DFT results

We ran PBEsol on BaSrNb4O12 (space group P2/m) (+2.4% biaxial strain in the (100) plane, other dimensions held) (remark: doubtful) and found that its direction-averaged hole mass m_h (harmonic mean) is 1.791 m0.